Simulation summary

Task: estimate the PBEsol (partly with r²SCAN force constants) + T-matrix and Boltzmann transport result for a S dopant on a C site (SC) in 4H-SiC (4H, hex. C site, net charge +2, 1E+20 defects/cc, excl. free-carrier scattering) (remark: the same calculation in r2SCAN missed its lab check on dopants that give free carriers; the defect's scattering is probably a little low).
Answer: κ_L (⊥ c, 300 K) 282 W/(m K) and c-axis lattice thermal conductivity κ_L at 300 K 250 W/(m K)